Calculated properties

Within DFT (r2SCAN), Ge DB with Ge_2O backbonding near the GeO<sub>2</sub>/Ge(001) interface (0.9 Å into the Ge from interface 1, total charge -1, reaction: Ge-H → bare Ge + H in a nearby bond) (remark: one path at one site in one model; more than one step, with one saddle converged; a carrier stays in the bands, so the reacting atoms have another charge; only H's modes are counted; not checked against measurements) is found to have a zero-point correction to the forward barrier (with hydrogen) of -0.070 eV, a zero-point correction to the forward barrier (with deuterium) of -0.050 eV, a zero-point correction to the reverse barrier (with hydrogen) of -0.039 eV, a zero-point correction to the reverse barrier (with deuterium) of -0.028 eV, a zero-point correction to the reaction energy (with hydrogen) of -0.031 eV and a zero-point correction to the reaction energy (with deuterium) of -0.022 eV.
Within DFT (r2SCAN), an As DB [one Al, one Ga, one In back-bonded] near the Al<sub>2</sub>O<sub>3</sub>/As-terminated In<sub>0.5</sub>Ga<sub>0.5</sub>As(001) interface (1.0 Å into the In0.5Ga0.5As from interface 2, the lower As-terminated (001) face of In0.5Ga0.5As against Al2O3, total charge 0, reaction: As• + H2S → As-SH + H) (remark: one path at one site in one model; the released atom ends up bonded, not free; an end point may not be fully relaxed; more than one step, with one saddle converged; the path dips below its start; the path dips below its end; HSE06 and r2SCAN have different tops; only H's modes are counted, with one too many at the saddle; not checked against measurements) is found to have a zero-point correction to the forward barrier (with hydrogen) of -0.073 eV, a zero-point correction to the forward barrier (with deuterium) of -0.052 eV, a zero-point correction to the reverse barrier (with hydrogen) of 0.005 eV, a zero-point correction to the reverse barrier (with deuterium) of 0.003 eV, a zero-point correction to the reaction energy (with hydrogen) of -0.078 eV and a zero-point correction to the reaction energy (with deuterium) of -0.055 eV.
Within DFT (r2SCAN), a regular O atom near the interface of amorphous Al2O3 on ZnO(11-20) (5.3 Å into the amorphous Al2O3 from interface 2, total charge +1, reaction: among the atoms of O-H, a step that breaks O-Al, Al-O, Al-O, Al-O and O-H and forms O-H, Al-O, Al-O, Al-O, Al-O and Al-O) (remark: one path at one site in one model; a more direct path may be much lower; HSE06 and r2SCAN have different tops; only H's modes are counted; not checked against measurements) is found to have a zero-point correction to the forward barrier (with hydrogen) of -0.140 eV, a zero-point correction to the forward barrier (with deuterium) of -0.099 eV, a zero-point correction to the reverse barrier (with hydrogen) of -0.129 eV, a zero-point correction to the reverse barrier (with deuterium) of -0.091 eV, a zero-point correction to the reaction energy (with hydrogen) of -0.011 eV and a zero-point correction to the reaction energy (with deuterium) of -0.008 eV.
Within DFT (r2SCAN), an O vacancy near the HfO<sub>2</sub>/In-terminated InP(001) interface (0.3 Å into the amorphous HfO2 from interface 1, the upper cation-terminated (001) face of InP against HfO2, total charge 0, reaction: the O vacancy + H2 → 2 H on its cations) (remark: one path at one site in one model; HSE06 and r2SCAN have different tops; only H's modes are counted; not checked against measurements) is found to have a zero-point correction to the forward barrier (with hydrogen) of -0.086 eV, a zero-point correction to the forward barrier (with deuterium) of -0.061 eV, a zero-point correction to the reverse barrier (with hydrogen) of -0.073 eV, a zero-point correction to the reverse barrier (with deuterium) of -0.051 eV, a zero-point correction to the reaction energy (with hydrogen) of -0.013 eV and a zero-point correction to the reaction energy (with deuterium) of -0.009 eV.